We ran PET-OMat-S (machine-learned potential) on Na_Li in RbLiZnO₂ (space group I4̄m2, #119) (1 of 5 replaced) and found that its substitutional energy is 1.58 eV. We ran r2SCAN meta-GGA on Se_S in Zr₂AgS₄ (space group Fd3̄m, #227) (1 of 32 replaced) and found that its substitutional energy is 0.47 eV. We ran HSE06 hybrid DFT on S_N (next to 6 Nb) in HfTa₂Nb₃N₆ (space group P6̄m2, #187) (1 of 24 replaced) and found that its substitutional energy is 3.22 eV. When F_S in NbS (space group P3̄m1, #164) (1 of 18 replaced) is calculated with DFT (PBEsol), the substitutional energy is -0.15 eV. We ran r2SCAN+D3(BJ)-ATM on Pt_Pd in SrPdBi₂O₆ (space group R3, #146) (1 of 4 replaced) (remark: doubtful: the cells may differ in a second way, such as a distortion that only some of them made, so their differences needn't come from the stated change) and found that its substitutional energy is -0.60 eV. We ran r2SCAN meta-GGA on Sb_S (site 3 of 3) in Rb₂Ag₄S₃ (space group C2/m, #12) (1 of 12 replaced) and found that its substitutional energy is 1.90 eV. When Sn substituting for Ge (site 1 of 3) in Ca2Ir3NiGe4 (space group C222) (1 in 12) is calculated with HSE06 hybrid DFT, the substitutional energy is 0.55 eV. When Ga_Li in Li₂BaMg₂Si₂ (space group R3̄m, #166) (1 of 14 replaced) is calculated with HSE06 hybrid DFT, the substitutional energy is 0.23 eV.